[HSE06 hybrid DFT] Sr2IrCd (Cm): theoretical band gap = 0.00 eV
[HISS+SOC] InGaAs2 (I-42d): theoretical band gap = 0.98 eV [experimental value: Ga0.5In0.5As (alloy, F-43m): band gap = 0.72 eV (polycrystal, 300 K, direct, n = 5e16 to 2.5e18 cm-3, photoconductivity)]
[GGA-PBEsol] Rb2Ga2SiGe (P-6m2), +3% biaxial strain in (0001), no Poisson relaxation: theoretical band gap = 0.00 eV
[r2SCAN+SOC] Nb2V2CN3 (P3m1): theoretical band gap = 0.00 eV